DFT results

Compound & System & Theory & r(Br-La) at the TS, bond formed [angstrom] & r(H-F) at the TS, bond formed [angstrom] & r(H-Br) at the TS, bond broken [angstrom] & r(F-La) at the TS, bond broken [angstrom] & Minimum possible magnitude of the TS imaginary frequency [1/cm] \\
\hline
(0001) surface of LaF$_3$ & ligand transfer F* + HBr → Br* + HF, which hands Br to a top La atom (originally bonded to 9 F), surface area of 1.33 nm² per cell & r2SCAN+rVV10 & 3.81 & 1.06 & 1.78 & 2.83 & 33 \\